DFT results

According to optB86b-vdW, Hf₁₀VSnSb₄ in C2 has a density of states within about 0.4 eV of the Fermi energy of 0.818 states/eV per atom.
At the PBEsol level, substitutional Bi on the Sn site (Bi_Sn) in Au₈Sn in I4/mmm (1 in 8) shows a density of states within about 0.4 eV of the Fermi energy of 0.326 states/eV per atom.